First-principles data

Crystal	Symmetry	Case	Method	Result
TiCuLi₂O₄	C2/m	-	a learned potential, harmonic, on a structure that the potential relaxed and DFT didn't	lowest Γ-point optical phonon frequency from a machine-learned potential (negative if imaginary) -39 cm⁻¹; highest Γ-point phonon frequency without LO-TO splitting (machine-learning potential) 653 cm⁻¹; lowest cell-doubling zone-boundary phonon frequency (MLIP, imaginary modes shown as negative) -38 cm⁻¹; largest imaginary phonon frequency from a machine-learning potential (given as negative, 0 if none) -39 cm⁻¹; highest phonon frequency from a machine-learned interatomic potential 766 cm⁻¹
(SF₃)(BF₄) (trifluorosulfonium tetrafluoroborate)	I23	-	a learned potential, harmonic, on a structure that the potential relaxed and DFT didn't	lowest Γ-point optical phonon frequency from a machine-learned potential (negative if imaginary) 37 cm⁻¹; highest Γ-point phonon frequency without LO-TO splitting (machine-learning potential) 1205 cm⁻¹; lowest cell-doubling zone-boundary phonon frequency (MLIP, imaginary modes shown as negative) -7 cm⁻¹; highest phonon frequency from a machine-learned interatomic potential 1229 cm⁻¹
AgLa₃	I4/mcm	-	a learned potential, harmonic, on a structure that the potential relaxed and DFT didn't	lowest Γ-point optical phonon frequency from a machine-learned potential (negative if imaginary) -23 cm⁻¹; highest Γ-point phonon frequency without LO-TO splitting (machine-learning potential) 129 cm⁻¹; lowest cell-doubling zone-boundary phonon frequency (MLIP, imaginary modes shown as negative) -10 cm⁻¹; largest imaginary phonon frequency from a machine-learning potential (given as negative, 0 if none) -23 cm⁻¹; highest phonon frequency from a machine-learned interatomic potential 129 cm⁻¹
V₂TiO₇	Pa3̄	-	a learned potential, harmonic, on a structure that the potential relaxed and DFT didn't	lowest Γ-point optical phonon frequency from a machine-learned potential (negative if imaginary) -47 cm⁻¹; highest Γ-point phonon frequency without LO-TO splitting (machine-learning potential) 1065 cm⁻¹; lowest cell-doubling zone-boundary phonon frequency (MLIP, imaginary modes shown as negative) -42 cm⁻¹; largest imaginary phonon frequency from a machine-learning potential (given as negative, 0 if none) -47 cm⁻¹; highest phonon frequency from a machine-learned interatomic potential 1067 cm⁻¹
Ni₂NbZr₃N	Fd3̄m	element: Nb	a learned potential, harmonic, on a structure that the potential relaxed and DFT didn't	lowest Γ-point optical phonon frequency from a machine-learned potential (negative if imaginary) 72 cm⁻¹; highest Γ-point phonon frequency without LO-TO splitting (machine-learning potential) 553 cm⁻¹; lowest cell-doubling zone-boundary phonon frequency (MLIP, imaginary modes shown as negative) 69 cm⁻¹; largest imaginary phonon frequency from a machine-learning potential (given as negative, 0 if none) 0 cm⁻¹; highest phonon frequency from a machine-learned interatomic potential 553 cm⁻¹; average vibrational frequency calculated with a machine-learned force field 219 cm⁻¹
CaZn2Ge2	I4/mmm	element: Ca	a learned potential, harmonic, on a structure that the potential relaxed and DFT didn't	lowest Γ-point optical phonon frequency from a machine-learned potential (negative if imaginary) -67 cm⁻¹; highest Γ-point phonon frequency without LO-TO splitting (machine-learning potential) 250 cm⁻¹; lowest cell-doubling zone-boundary phonon frequency (MLIP, imaginary modes shown as negative) -33 cm⁻¹; largest imaginary phonon frequency from a machine-learning potential (given as negative, 0 if none) -67 cm⁻¹; highest phonon frequency from a machine-learned interatomic potential 250 cm⁻¹
TiMgCu₂O₄	C2/m	-	a learned potential, harmonic, on a structure that the potential relaxed and DFT didn't	lowest Γ-point optical phonon frequency from a machine-learned potential (negative if imaginary) 91 cm⁻¹; highest Γ-point phonon frequency without LO-TO splitting (machine-learning potential) 746 cm⁻¹; lowest cell-doubling zone-boundary phonon frequency (MLIP, imaginary modes shown as negative) -40 cm⁻¹; largest imaginary phonon frequency from a machine-learning potential (given as negative, 0 if none) -40 cm⁻¹; highest phonon frequency from a machine-learned interatomic potential 810 cm⁻¹
Ca₂Nb₂O₇ (calcium pyroniobate)	Cc	-	a learned potential, harmonic, on a structure that the potential relaxed and DFT didn't	lowest Γ-point optical phonon frequency from a machine-learned potential (negative if imaginary) 70 cm⁻¹; highest Γ-point phonon frequency without LO-TO splitting (machine-learning potential) 936 cm⁻¹; lowest cell-doubling zone-boundary phonon frequency (MLIP, imaginary modes shown as negative) -23 cm⁻¹; largest imaginary phonon frequency from a machine-learning potential (given as negative, 0 if none) -23 cm⁻¹; highest phonon frequency from a machine-learned interatomic potential 950 cm⁻¹
monoclinic WO3	P21/c	-	a learned potential, harmonic, on a structure that the potential relaxed and DFT didn't	lowest Γ-point optical phonon frequency from a machine-learned potential (negative if imaginary) 54 cm⁻¹; highest Γ-point phonon frequency without LO-TO splitting (machine-learning potential) 1081 cm⁻¹; lowest cell-doubling zone-boundary phonon frequency (MLIP, imaginary modes shown as negative) 46 cm⁻¹; largest imaginary phonon frequency from a machine-learning potential (given as negative, 0 if none) 0 cm⁻¹; highest phonon frequency from a machine-learned interatomic potential 1081 cm⁻¹; average vibrational frequency calculated with a machine-learned force field 412 cm⁻¹
BaSr2Ti2GeO9	P4/mmm	-	a learned potential, harmonic, on a structure that the potential relaxed and DFT didn't	lowest Γ-point optical phonon frequency from a machine-learned potential (negative if imaginary) -143 cm⁻¹; highest Γ-point phonon frequency without LO-TO splitting (machine-learning potential) 807 cm⁻¹; lowest cell-doubling zone-boundary phonon frequency (MLIP, imaginary modes shown as negative) -138 cm⁻¹; largest imaginary phonon frequency from a machine-learning potential (given as negative, 0 if none) -143 cm⁻¹; highest phonon frequency from a machine-learned interatomic potential 838 cm⁻¹
Ta2CrCo20B6	Fm-3m	-	a learned potential, harmonic, on a structure that the potential relaxed and DFT didn't	lowest Γ-point optical phonon frequency from a machine-learned potential (negative if imaginary) 108 cm⁻¹; highest Γ-point phonon frequency without LO-TO splitting (machine-learning potential) 581 cm⁻¹; lowest cell-doubling zone-boundary phonon frequency (MLIP, imaginary modes shown as negative) 87 cm⁻¹; largest imaginary phonon frequency from a machine-learning potential (given as negative, 0 if none) 0 cm⁻¹; highest phonon frequency from a machine-learned interatomic potential 584 cm⁻¹; average vibrational frequency calculated with a machine-learned force field 286 cm⁻¹
Al₂GaLiO₅	Ima2	-	a learned potential, harmonic, on a structure that the potential relaxed and DFT didn't	lowest Γ-point optical phonon frequency from a machine-learned potential (negative if imaginary) -150 cm⁻¹; highest Γ-point phonon frequency without LO-TO splitting (machine-learning potential) 866 cm⁻¹; lowest cell-doubling zone-boundary phonon frequency (MLIP, imaginary modes shown as negative) -104 cm⁻¹; largest imaginary phonon frequency from a machine-learning potential (given as negative, 0 if none) -150 cm⁻¹; highest phonon frequency from a machine-learned interatomic potential 967 cm⁻¹